Simulation summary

With r2SCAN+rVV10//rev-vdW-DF2, we obtain for the Al(C2H5)3 + ScCl3 → Al(C2H5)3Cl + ScCl2 reaction with all species adsorbed on Al/Sc-terminated Al3Sc(111) (remark: this method puts whole depositions too far uphill) a ΔrE for separately adsorbed species of 1.17 eV.
Calculations on scission of surface-bound Al(CH3)3Cl into surface-bound Al(CH3)2Cl and CH3 on Rh(111) with rev-vdW-DF2 (remark: this method puts whole depositions too far uphill; a pose with a barely broken bond is lower) yield a ΔrE for separately adsorbed species of -1.29 eV.
Calculations on the elementary step CH3CH2CH2* → CH3CHCH2* + H* at the Al/Rh-terminated (110) surface of RhAl with optB88-vdW//rev-vdW-DF2 (remark: not checked against measurements) yield a ΔrE for separately adsorbed species of -0.34 eV.
With r2SCAN+rVV10, we obtain for the reaction Mo(cht)(CO)3 → Mo(cht)(CO)2* + CO* (Mo(cht)(CO)3 = tricarbonyl(cycloheptatriene)molybdenum) at a full inhibitor layer of (dimethylamino)trimethylsilane (bound by SiMe3(NMe2) → SiC5H14N* + ½ H2; 2.0 per nm²), less one molecule per cell, on bare Mo(110) (1.54 nm² cell) (remark: not checked against measurements) a ΔE, separated reactants → adsorbed products of -5.88 eV.
Calculations on the etch step (*O)3ZrF + HF(g) → (*O)2ZrF2···*OH (HF adding across the Zr-O back bond; Zr in place of the reacting Si atom) on α-cristobalite SiO2 cut along the (101) plane and hydroxylated to 4.9 Q³ Si–OH groups per nm² (supercell cross-section 1.63 nm²) with HSE06-D3(BJ)//r2SCAN+rVV10 with a CCSD(T) cluster correction (remark: not checked against measurements) yield a relative energy of the product (separated reactants = 0) of -0.80 eV.
With rev-vdW-DF2, we obtain for the reaction Mo(C6H6)2* → Mo(cyclo[CCHCHCHCHCH])(C6H6)* + H* on Mo/N-terminated β-Mo2N(001) (remark: this method puts whole depositions too far uphill) a ΔrE for separately adsorbed species of -2.91 eV.
With rev-vdW-DF2//r2SCAN+rVV10, we obtain for the reaction CH3* + H* → CH4(g) (recombinative desorption) at two neighbouring top atoms (Al-CH3 and Ga-H) on otherwise H-covered GaN(0001) (H on three top atoms in four, 1.05 nm² cell) (remark: not checked against measurements) an E_rxn to fully separated products of 1.80 eV.
With r2SCAN+rVV10, we obtain for the reaction Ca-O + H2O → Ca-OH + H-O of one molecule with one Ca-O bond in glassy CaMgSi2O6 (at one 2.45 Å bond picked for a low transition state and for a low product, with the attacked Ca bonded to 5 O, and the leaving O to 1 Si, 1 Mg and 1 Ca at angles of 98° and 137° to the bond) (remark: this method missed its lab check on reaction energies; a learned potential made the glass; other bonds change too; the search is unsure in glasses with a metal) an E(product) − E(empty glass) − E(free molecule) of -1.24 eV.
With r2SCAN+rVV10, we obtain for the reaction O-H* + MoCl5 → O-MoCl4* + HCl at a full inhibitor layer of CF3C2H4SH (bound by CF3C2H4SH + OH* → C3H4SF3* + H2O; 2.7 per nm²) on non-crystalline Al2O3 with 7.2 surface OH groups per square nanometer (simulation cell cross-section 1.11 nm²) (remark: not checked against measurements; one patch of a glass that a learned potential made; other bonds change too; the slab has a lower form) a reaction energy from the separated reactants to the separated products of -0.38 eV.
Calculations on the reaction [C4H7O]* + Mo(PhEt)2 → [C4H7O]Mo(PhEt)* + PhEt (Mo(PhEt)2 = bis(ethylbenzene)molybdenum) at a full inhibitor layer of butanal (bound by butanal → C4H7O* + ½ H2; 4.0 per nm²), less one molecule per cell, on bare W(110) (1.48 nm² cell) with optB88-vdW//r2SCAN+rVV10 (remark: not checked against measurements) yield a reaction energy from the separated reactants to the separated products of -1.03 eV.
Calculations on the elementary step CH3OH* → CH3O* + H* at the N/Ti-terminated (100) surface of TiN with rev-vdW-DF2 (remark: not checked against measurements) yield a ΔrE for separately adsorbed species of -0.21 eV.
With r2SCAN+rVV10//rev-vdW-DF2, we obtain for the reaction Ru(dmbd)(CO)* → Ru(dmbd)* + CO* on Ru(10-11) (dmbd: 2,3-dimethylbutadiene) (remark: this method puts whole depositions too far uphill) a ΔrE for separately adsorbed species of 0.16 eV.
Calculations on the reaction TaH(CH3)3Cl* + H* → Ta(CH3)3Cl* + H2* on Al-terminated Al3Ta(110) with rev-vdW-DF2 (remark: this method puts whole depositions too far uphill) yield a ΔrE for separately adsorbed species of 0.01 eV.
Calculations on the etch step (*Si)2(*SiCl)Si• + XeF2(g) → (*Si)2(*SiCl)SiF + XeF(g) (the dangling bond taking F from XeF2) on Si(100)-(2×1), with one Cl on each dimer atom (1.18 nm² cell) with HSE06-D3(BJ)//r2SCAN+rVV10 with a CCSD(T) cluster correction (remark: not checked against measurements) yield a reaction energy from separated reactants to separated products of -3.18 eV, a final-state energy relative to the separated reactants (products still adsorbed) of -3.36 eV and a desorption energy E_des of the volatile product of 0.18 eV.
Calculations on the reaction of Al(CH3CH(CH2)CH3)3* with TiI4* to form Al(CH3CH(CH2)CH3)3I* and TiI3* on Al-terminated Al3Ti(110) with rev-vdW-DF2 (remark: this method puts whole depositions too far uphill) yield a ΔrE for separately adsorbed species of 0.02 eV.
With r2SCAN+rVV10//rev-vdW-DF2, we obtain for the reaction Ta(N(CH3)2)5* → Ta(CH3NCH2)(N(CH3)2)4* + H* on N-terminated ε-TaN(10-11) (remark: this method puts whole depositions too far uphill) a ΔrE for separately adsorbed species of -1.44 eV.
Calculations on the reaction OH* + aniline → NHPh* + H2O on non-crystalline TiO2 with 4.1 surface OH groups per square nanometer (simulation cell cross-section 1.46 nm²) with HSE06-D3(BJ)//r2SCAN+rVV10 (remark: not checked against measurements; one patch of a glass that a learned potential made) yield a ΔE, separated reactants → adsorbed products of -0.98 eV, a reaction energy from the separated reactants to the separated products of -0.19 eV and a desorption energy E_des of the gas-phase product of 0.79 eV.
Calculations on the etch step (*Si)SiH3 + *Ge-H → *Si + *Ge + SiH4(g) (SiH4 leaving, with a neighbour's H; once the site has reacted with 2 H2) on Si0.5Ge0.5(100)(2×1) with two H per dimer (one on each atom) (at the Si initially coordinated to three H (1.48, 1.48, 1.49 Å) and one Si (2.35 Å), cleavage of its 2.35 Å bond, 1.22 nm² surface cell) with RPBE//r2SCAN+rVV10 (remark: not checked against measurements; may include the relief of strain in an etched pit; one random arrangement of the alloy) yield a reaction energy (to the adsorbed products, before desorption) of 0.58 eV.
With r2SCAN+rVV10//rev-vdW-DF2, we obtain for O2* → 2 O* on Al/Co-terminated CoAl(110) (remark: not checked against measurements; the slab's lower magnetic state isn't used) a ΔrE for separately adsorbed species of -4.48 eV.
With optB88-vdW//rev-vdW-DF2, we obtain for the reaction HI* → H* + I* on Al/Ni-terminated NiAl(110) precovered with 10.7 O per nm² (cell cross-section 0.94 nm^2) (remark: not checked against measurements; the surface itself rearranges; an adsorbed state may be short-lived) a ΔrE for separately adsorbed species of -1.25 eV.
Calculations on the reaction SiH2F* → SiHF* + H* on Si-terminated Mo5Si3(110) with optB88-vdW//rev-vdW-DF2 (remark: not checked against measurements) yield a ΔrE for separately adsorbed species of -0.01 eV.
With optB88-vdW//rev-vdW-DF2, we obtain for surface decomposition of Ti(CH3)Cl* to Ti(CH3)* + Cl* on the Si termination of TiSi2(111) in the C54 phase (remark: this method puts whole depositions too far uphill) a ΔrE for separately adsorbed species of 0.64 eV.
Calculations on the reaction AlH3* → AlH2* + H* on Cu(111) with rev-vdW-DF2 (remark: this method puts whole depositions too far uphill) yield a ΔrE for separately adsorbed species of -0.05 eV.
With r2SCAN+rVV10, we obtain for the reaction Ru(dmbd)(CO)2* + H2 → Ru(dmbd)(CO)(H2)* + CO (with the co-reactant's H-H bond parted) on amorphous Si3N4 with 4.3 NH2 and 4.3 NH per nm², carrying the product of Ru(dmbd)(CO)3 → Ru(dmbd)(CO)2* + CO (simulation cell cross-section 1.16 nm²) (remark: not checked against measurements; its edge-sharing tetrahedra may be unusually reactive; one patch of a glass that a learned potential made; the slab has a lower form) a ΔE, separated reactants → adsorbed products of 1.32 eV, a reaction energy from the separated reactants to the separated products of 1.37 eV and a desorption energy E_des of the gas-phase product of 0.05 eV.
Calculations on the reaction O-H* + MoCl5 → O-MoCl4* + HCl (first ligand exchange) on hydroxylated monoclinic HfO2(-111) surface with terminal and bridging OH densities of 2.3 and 2.3 nm⁻², respectively (periodic surface cell, 1.31 nm²) with HSE06-D3(BJ)//r2SCAN+rVV10 (remark: not checked against measurements; other bonds change too) yield a reaction energy from separated reactants to separated products of -1.72 eV.
Calculations on the dissociation of adsorbed SiClCH3 into adsorbed CH3 and SiCl on the Si-terminated (112) surface of tetragonal WSi2 with RPBE//rev-vdW-DF2 (remark: not checked against measurements) yield a ΔrE for separately adsorbed species of -0.23 eV.
Calculations on the reaction SiICH2CHCH2* → SiCH2CHCH2* + I* on Si-terminated MnP-type RhSi(011) (axes b < a < c) with rev-vdW-DF2 (remark: not checked against measurements) yield a ΔrE for separately adsorbed species of -0.04 eV.
With r2SCAN+rVV10//rev-vdW-DF2, we obtain for the dissociation of CH3CHCH* into CH2CHCH* and H* on Si-terminated hexagonal MoSi2(10-11) (remark: not checked against measurements) a ΔrE for separately adsorbed species of -0.12 eV.
With rev-vdW-DF2, we obtain for the reaction cyclo[C(CH3)N(CH3)SiN(CH3)]* → SiN(C(CH3)(NCH3))(CH3)* on Ir(111) (remark: not checked against measurements) a ΔrE for separately adsorbed species of -0.07 eV.
Calculations on the reaction Co(CH2CCH2)(CO)* → Co(CH2CCH2)* + CO* on Co(0001) with RPBE//rev-vdW-DF2 (remark: this method puts whole depositions too far uphill) yield a ΔrE for separately adsorbed species of 0.21 eV.
With HSE06-D3(BJ)//r2SCAN+rVV10, we obtain for the reaction [C2H5O]* + MoCl5 → Cl* + [C2H5O]MoCl4 at a full inhibitor layer of ethanol (bound by EtOH + OH* → C2H5O* + H2O; 5.6 per nm²) on Cu2O(100) with 5.6×10¹⁴ cm⁻² bridging OH (copper native oxide model) (simulation cell cross-section 1.43 nm²) (remark: not checked against measurements; other bonds change too) a ΔE, separated reactants → adsorbed products of -1.34 eV and a reaction energy from the separated reactants to the separated products of -1.05 eV.
Calculations on the reaction PtF6* + H* → PtF5* + HF* on Si-terminated PtSi(011) (axes b < a < c) with rev-vdW-DF2 (remark: this method puts whole depositions too far uphill) yield a ΔrE for separately adsorbed species of -0.28 eV.